At the GGA-PBEsol level, HfZrGe2O8 [P422, No. 89] ((001)-plane biaxial strain: +1.2%) shows a calculated lowest direct band-gap energy E_dir of 3.581 eV.